Q: What does r2SCAN give for Sc6Mg5Al (Cmmm)?
A: The mean net atomic charge of Sc from Bader analysis is 1.03 e, the mean net atomic charge of Mg from Bader analysis is -0.52 e and the mean net atomic charge of Al from Bader analysis is -3.17 e.